La at the Σ9 symmetric tilt boundary with GB plane (114) and tilt axis [1$\bar{1}$0] in bcc Mo, substituting for Mo 1.5 Å from the boundary plane, one solute atom per 0.84 nm²; r²SCAN (remark: this method missed its lab check); energy of the segregated solute minus that of the solute on a substitutional site in bulk Mo -2.21 eV